formula  system  method  shortest H–Al bond length between adsorbate and surface [Å]  shortest H–Sc bond length between adsorbate and surface [Å]
atomic H adsorbed on Al/Sc-terminated Al3Sc(111) precovered with 5.2 I per nm²  1.16 nm² cell  rev-vdW-DF2  1.88  2.02